Simulation summary

When cubic Co3Ge7 (Im-3m, #229) is calculated with r2SCAN meta-GGA, the states at the Fermi level per eV per atom of its element (Co 3d) is 0.20, the states at the Fermi level per eV per atom of its element (Ge 4s) is 0.033 and the states at the Fermi level per eV per atom of its element (Ge 4p) is 0.12.
We ran r2SCAN meta-GGA on monoclinic Ta2RhPt6 (C2/m, #12) and found that its states at the Fermi level per eV per atom of its element (Ta 5d) is 0.35, its states at the Fermi level per eV per atom of its element (Rh 4d) is 0.62 and its states at the Fermi level per eV per atom of its element (Pt 5d) is 0.39.
When orthorhombic YMnSi (Pnma, #62) is calculated with r2SCAN meta-GGA, the states at the Fermi level per eV per atom of its element (Y 4d) is 1.08, the states at the Fermi level per eV per atom of its element (Mn 3d) is 0.85 and the states at the Fermi level per eV per atom of its element (Si 3p) is 0.16.
When orthorhombic Tm2YbSe4 (Pnma, #62) is calculated with r2SCAN+rVV10, the states at the Fermi level per eV per atom of its element (Tm 5d) is 0.009, the states at the Fermi level per eV per atom of its element (Yb 5d) is 0.007, the states at the Fermi level per eV per atom of its element (Yb 4f) is 2.37 and the states at the Fermi level per eV per atom of its element (Se 4p) is 0.004.
When orthorhombic Mn2Ru3Ga (Cmmm, #65) is calculated with r2SCAN meta-GGA, the states at the Fermi level per eV per atom of its element (Mn 3d) is 0.46, the states at the Fermi level per eV per atom of its element (Ru 4d) is 0.90, the states at the Fermi level per eV per atom of its element (Ga 4s) is 0.027 and the states at the Fermi level per eV per atom of its element (Ga 4p) is 0.15.
When orthorhombic Ag3Al (Imm2, #44) is calculated with r2SCAN meta-GGA, the states at the Fermi level per eV per atom of its element (Ag 4d) is 0.047 and the states at the Fermi level per eV per atom of its element (Al 3p) is 0.43.
We ran r2SCAN meta-GGA on hexagonal CoNi6Sn (P-6m2, #187) and found that its states at the Fermi level per eV per atom of its element (Co 3d) is 1.16, its states at the Fermi level per eV per atom of its element (Ni 3d) is 1.12, its states at the Fermi level per eV per atom of its element (Sn 5s) is 0.035 and its states at the Fermi level per eV per atom of its element (Sn 5p) is 0.26.
We ran r2SCAN meta-GGA on La2Pt4SnSi3 (P-4m2) and found that its states at the Fermi level per eV per atom of its element (La 5d) is 0.78, its states at the Fermi level per eV per atom of its element (La 4f) is 0.11, its states at the Fermi level per eV per atom of its element (Pt 5d) is 0.34, its states at the Fermi level per eV per atom of its element (Sn 5s) is 0.077, its states at the Fermi level per eV per atom of its element (Sn 5p) is 0.28 and its states at the Fermi level per eV per atom of its element (Si 3p) is 0.43.